Simulation summary

r2SCAN meta-GGA gives the 121Sb Mössbauer spectrum of Ta3Sb in Pm-3n a Sb Mössbauer shift δ (w.r.t. InSb) of 3.83 mm/s and a Mössbauer quadrupole coupling of antimony of 0.00 mm/s. r2SCAN meta-GGA gives the 121Sb nuclear gamma resonance (NGR) spectrum of NbGeSb in P4/nmm a Sb Mössbauer shift δ (w.r.t. InSb) of 0.76 mm/s, a Mössbauer quadrupole coupling of antimony of -1.72 mm/s, a V<sub>zz</sub> at the Sb nucleus of 3.93 ×10²¹ V/m² and an asymmetry parameter of the electric field gradient at Sb of 0.00.